Q: What does DFT-LDA give for In substituting for Sn in Mg3CdSn2O8 [C2/m] (1 in 4)?
A: The net spin magnetic moment per cell is 0.904 μB and the largest local spin magnetic moment μ_spin is 0.148 μB.

Task: estimate the HSEsol result for Sc4AsP2Se [P4/mmm].
Answer: polycrystalline transverse sound velocity 4.086 km/s and θD from elastic constants 505.3 K

Task: estimate the SevenNet-0 (machine-learned potential) result for the neutral Zn vacancy (3-fold site) in Zn3LaN3 [No. 194] (42-atom cell, from the pure elements).
Answer: E_form 2.66 eV

Q: What does PET-OMAD-S (machine-learned potential) give for Au2Pd5Te [No. 139]?
A: The bulk modulus B0 is 162 GPa.

Task: estimate the HISS result for CuAcTeO6 [No. 149].
Answer: calculated max. energy gap near EF 3.313 eV, calculated occupied-unoccupied gap 3.313 eV and largest local spin magnetic moment μ_spin 1.150 μB

Task: estimate the TASK result for WZrMn2O8 [No. 65] (remark: not the ground state).
Answer: net magnetization 0.67 μ_B/atom

Task: estimate the DFT-LDA result for a neutral Cu interstitial in Ga6InSb7 [No. 160] (42-atom cell).
Answer: calculated occupied-unoccupied gap 0.000 eV

Q: What does HSE06 hybrid DFT give for KSO4 [No. 2] (remark: doubtful: it relaxed to a cell whose proportions differ from the given one's by over 8%)?
A: The calculated max. energy gap near EF is 6.765 eV and the calculated occupied-unoccupied gap is 6.765 eV.